DFT results

When orthorhombic VW₃Ge₄Si₄ in Imm2 (at 5 GPa) is calculated with GGA-PBE, the unit-cell edge length a is 4.583 Å, the b-axis length is 9.168 Å, the c is 8.015 Å, the volumetric mass density is 9.915 g/cm³, the avg. NN distance rNN is 2.611 Å and the shortest W–neighbor distance in the first coordination shell is 2.619 Å.
When trigonal Al₄TeSe₂S in P3m1 is calculated with PBE+D3(BJ), the c13 is 9.75 GPa, the c33 is 35.04 GPa and the c44 is 9.34 GPa.